Calculated properties

zinc-blende BP (space group F-43m), interstitial Si, charge +2, no free-carrier scattering, 1e20 defects/cm³ by PBEsol (partly with r2SCAN force constants) + T-matrix and Boltzmann transport (remark: the same calculation in r2SCAN missed its lab check on dopants that give free carriers; from a small supercell, whose images affect the defect strongly; the force constants are rough) => reduction in lattice thermal conductivity at 300 K 61 %, additional thermal resistivity at 300 K 3.1 m K/kW
InP, B interstitial, charge state +1, free-carrier scattering neglected, defect concentration 1 × 10²⁰ cm⁻³ by r2SCAN + T-matrix and Boltzmann transport (remark: this method missed its lab check on dopants that give free carriers; the defect's scattering is probably a little low) => reduction in lattice thermal conductivity at 300 K 69 %, additional thermal resistivity at 300 K 35 m K/kW
ZnInGaO4 (space group R3m, No. 160), Fe at the Ga position, orientationally averaged, ordered configuration, 1×10²⁰ cm⁻³ defects in the +1 charge state with 4 unpaired electrons each, without scattering by free carriers by PBEsol (partly with r2SCAN force constants) + T-matrix and Boltzmann transport (remark: the same calculation in r2SCAN missed its lab check on dopants that give free carriers; the defect's scattering is probably a little low; leaves out scattering by the defect's spin or reorientation; the change in the bonds probably reaches beyond the atoms calculated; the real, disordered material conducts heat much less well; probably a little high, from the phonon mesh) => reduction in lattice thermal conductivity at 300 K 3.7 %, additional thermal resistivity at 300 K 1.7 m K/kW
cubic BN, In at the B position, neutral, defect concentration 1 × 10²⁰ cm⁻³ by PBEsol (partly with r2SCAN force constants) + T-matrix and Boltzmann transport (remark: the same calculation in r2SCAN missed its lab check; from a small supercell, whose images affect the defect strongly) => reduction in lattice thermal conductivity at 300 K 64 %, additional thermal resistivity at 300 K 2.1 m K/kW
AlN, Fe at the Al position, charge q = 0, 2S = 5, n_def = 1×10²⁰ cm⁻³, direction-averaged by r2SCAN + T-matrix and Boltzmann transport (remark: this method missed its lab check; leaves out scattering by the defect's spin or reorientation) => reduction in lattice thermal conductivity at 300 K 43 %, additional thermal resistivity at 300 K 2.2 m K/kW
alpha-Al2O3 (space group R-3c), interstitial Li, charge +1, no free-carrier scattering, 1e20 defects/cm³, averaged over directions by HSE06 (partly with r2SCAN force constants) + T-matrix and Boltzmann transport (remark: the same calculation in r2SCAN missed its lab check on dopants that give free carriers; the defect's scattering is probably a little low) => reduction in lattice thermal conductivity at 300 K 7.6 %, additional thermal resistivity at 300 K 2.2 m K/kW
bixbyite In2O3 (space group Ia-3), Cu on In's site, S6-symmetric In site, charge +2, no free-carrier scattering, 1e20 defects/cm³ by r2SCAN + T-matrix and Boltzmann transport (remark: this method missed its lab check on dopants that give free carriers; the defect's scattering is probably a little low; sensitive to a small gap between the defect's levels) => reduction in lattice thermal conductivity at 300 K 10 %, additional thermal resistivity at 300 K 8.2 m K/kW
4H-SiC (space group P6_3mc, No. 186), I at the C position, 4H polytype, C(h) site, q = +3, no phonon-carrier scattering, defect concentration 1×10²⁰ cm⁻³, directionally averaged by PBEsol (partly with r2SCAN force constants) + T-matrix and Boltzmann transport (remark: the same calculation in r2SCAN missed its lab check on dopants that give free carriers; the defect's scattering is probably a little low; from a small supercell, whose images affect the defect strongly) => reduction in lattice thermal conductivity at 300 K 70 %, additional thermal resistivity at 300 K 5.4 m K/kW
zinc-blende GeSi (space group F-43m), Mn on Si's site, ordered model, neutral, 3 unpaired electrons, 1e20 defects/cm³ by r2SCAN + T-matrix and Boltzmann transport (remark: this method missed its lab check; leaves out scattering by the defect's spin or reorientation; rough, as its electronic state depends on the k-points; the real, disordered material conducts heat much less well; sensitive to a small gap between the defect's levels) => reduction in lattice thermal conductivity at 300 K 78 %, additional thermal resistivity at 300 K 27 m K/kW
beta-Si3N4 (space group P6_3/m, No. 176), Na at the Si position, -3 charge state, 1 × 10²⁰ defects per cm³, excluding scattering by free carriers, isotropic average by PBEsol (partly with r2SCAN force constants) + T-matrix and Boltzmann transport (remark: the same calculation in r2SCAN missed its lab check on dopants that give free carriers; the defect's scattering is probably a little low; this method makes the pure crystal's conductivity far too high; a defect's relative effect may be much too large) => reduction in lattice thermal conductivity at 300 K 69 %
monoclinic Ga2O3, H interstitial, +1 charge state, 1 × 10²⁰ defects per cm³, excluding scattering by free carriers, isotropic average by r2SCAN + T-matrix and Boltzmann transport (remark: this method missed its lab check on dopants that give free carriers; the defect's scattering is probably a little low; probably a little high, from the phonon mesh) => reduction in lattice thermal conductivity at 300 K 6.4 %, additional thermal resistivity at 300 K 3.7 m K/kW
MgO (space group Fm-3m), Sc on Mg's site, charge +1, no free-carrier scattering, 1e20 defects/cm³ by HSE06 (partly with r2SCAN force constants) + T-matrix and Boltzmann transport (remark: the same calculation in r2SCAN missed its lab check on dopants that give free carriers; the defect's scattering is probably a little low) => reduction in lattice thermal conductivity at 300 K 9.9 %, additional thermal resistivity at 300 K 2.0 m K/kW
C (space group Fd-3m), Y on C's site, charge -1, no free-carrier scattering, 1e20 defects/cm³ by PBEsol (partly with r2SCAN force constants) + T-matrix and Boltzmann transport (remark: the same calculation in r2SCAN missed its lab check on dopants that give free carriers; from a small supercell, whose images affect the defect strongly) => reduction in lattice thermal conductivity at 300 K 83 %, additional thermal resistivity at 300 K 2.2 m K/kW
monoclinic HfO2, H interstitial, +1 charge state, 1 × 10²⁰ defects per cm³, excluding scattering by free carriers, isotropic average by PBEsol (partly with r2SCAN force constants) + T-matrix and Boltzmann transport (remark: the same calculation in r2SCAN missed its lab check on dopants that give free carriers; the defect's scattering is probably a little low; the host's anharmonic force constants fit less well than usual) => reduction in lattice thermal conductivity at 300 K 4.7 %, additional thermal resistivity at 300 K 3.7 m K/kW
wurtzite ZnO (space group P63mc), Ni on Zn's site, charge +1, 3 unpaired electrons, no free-carrier scattering, 1e20 defects/cm³, averaged over directions by PBEsol (partly with r2SCAN force constants) + T-matrix and Boltzmann transport (remark: the same calculation in r2SCAN missed its lab check on dopants that give free carriers; the defect's scattering is probably a little low; leaves out scattering by the defect's spin or reorientation) => reduction in lattice thermal conductivity at 300 K 7.1 %, additional thermal resistivity at 300 K 1.6 m K/kW
Si, substitutional Te atom, defect charge +1, spin moment 1 μ_B, 1×10²⁰ defects per cm³, phonon-electron scattering not included by HSE06 (partly with r2SCAN force constants) + T-matrix and Boltzmann transport (remark: the same calculation in r2SCAN missed its lab check on dopants that give free carriers; leaves out scattering by the defect's spin or reorientation; from a small supercell, whose images affect the defect strongly) => reduction in lattice thermal conductivity at 300 K 63 %, additional thermal resistivity at 300 K 9.8 m K/kW
monoclinic ZrO2, F at the O position, threefold-coordinated O site, +1 charge state, free-carrier scattering neglected, defect concentration 1×10²⁰ cm⁻³, directionally averaged by HSE06 (partly with r2SCAN force constants) + T-matrix and Boltzmann transport (remark: the same calculation in r2SCAN missed its lab check on dopants that give free carriers; the defect's scattering is probably a little low; the host's anharmonic force constants fit less well than usual) => reduction in lattice thermal conductivity at 300 K 3.0 %, additional thermal resistivity at 300 K 2.8 m K/kW
cubic BAs (space group F-43m, No. 216), C at the B position, 1 × 10²⁰ cm⁻³ neutral defects, each with 1 unpaired spin by HSE06 (partly with r2SCAN force constants) + T-matrix and Boltzmann transport (remark: the same calculation in r2SCAN missed its lab check; leaves out scattering by the defect's spin or reorientation; rough, as its electronic state depends on the k-points; the force constants are rough) => reduction in lattice thermal conductivity at 300 K 84 %, additional thermal resistivity at 300 K 3.3 m K/kW
rutile GeO2, P at the Ge position, +1 charge state, 1 × 10²⁰ defects per cm³, excluding scattering by free carriers, isotropic average by PBEsol (partly with r2SCAN force constants) + T-matrix and Boltzmann transport (remark: the same calculation in r2SCAN missed its lab check on dopants that give free carriers; the defect's scattering is probably a little low) => reduction in lattice thermal conductivity at 300 K 11 %, additional thermal resistivity at 300 K 2.9 m K/kW
diamond-cubic Ge (space group Fd-3m), Rh on Ge's site, charge -1, no free-carrier scattering, 1e20 defects/cm³ by HSE06 (partly with r2SCAN force constants) + T-matrix and Boltzmann transport (remark: the same calculation in r2SCAN missed its lab check on dopants that give free carriers; rough, as its electronic state depends on the k-points; rough, as an atom is too loosely held to be harmonic; the force constants are rough) => reduction in lattice thermal conductivity at 300 K 69 %, additional thermal resistivity at 300 K 33 m K/kW
AlAs, C at the As position, charge state -1, free-carrier scattering neglected, defect concentration 1 × 10²⁰ cm⁻³ by HSE06 (partly with r2SCAN force constants) + T-matrix and Boltzmann transport (remark: the same calculation in r2SCAN missed its lab check on dopants that give free carriers; the defect's scattering is probably a little low) => reduction in lattice thermal conductivity at 300 K 53 %, additional thermal resistivity at 300 K 11 m K/kW
GaSb, P at the Ga position, neutral, defect concentration 1 × 10²⁰ cm⁻³ by PBEsol (partly with r2SCAN force constants) + T-matrix and Boltzmann transport (remark: the same calculation in r2SCAN missed its lab check; rough, as its electronic state depends on the k-points; the host's gap nearly or wholly closes in this functional; the force constants are rough) => reduction in lattice thermal conductivity at 300 K 63 %, additional thermal resistivity at 300 K 57 m K/kW
GaN, Ba at the Ga position, -1 charge state, 1 × 10²⁰ defects per cm³, excluding scattering by free carriers, isotropic average by PBEsol (partly with r2SCAN force constants) + T-matrix and Boltzmann transport (remark: the same calculation in r2SCAN missed its lab check on dopants that give free carriers; the defect's scattering is probably a little low; from a small supercell, whose images affect the defect strongly) => reduction in lattice thermal conductivity at 300 K 65 %, additional thermal resistivity at 300 K 8.4 m K/kW
ZnSe, Mg at the Zn position, neutral, defect concentration 1 × 10²⁰ cm⁻³ by HSE06 (partly with r2SCAN force constants) + T-matrix and Boltzmann transport (remark: the same calculation in r2SCAN missed its lab check) => reduction in lattice thermal conductivity at 300 K 8.3 %, additional thermal resistivity at 300 K 5.1 m K/kW